{"formula": "Cu4InP10", "sg": "R3m", "xc": "r2SCAN meta-GGA", "electronic density of states at the Fermi level N(EF) [per eV per atom]": 0.31}